Computed values

1. MgHg2Se3 [Imm2], (010) surface, 12.9 Å film: BEEF-vdW EA 5.08 eV
2. Fe7Co2 [P-3m1], (10-10) surface plane, 13.7 Å film: HSE03 magnetic moment 2.62 μ_B/atom
3. MgSnC2O6 [R-3], Al_C, 1 in 14: HSE06 calculated maximum bandgap in the neighbourhood of the Fermi energy 4.017 eV, calculated E_LUMO − E_HOMO 0.000 eV, total spin magnetic moment of the cell 1 Bohr magnetons, highest spin moment of any atom 0.069 Bohr magnetons
4. MnCuGa [P63/mmc], Fe_Cu, 1 in 12: PBEsol density of states within about 0.4 eV of the Fermi energy 0.597 states/eV per atom, electron spin polarization in an energy window around E_F -29.56 %, highest spin moment of any atom 2.947 Bohr magnetons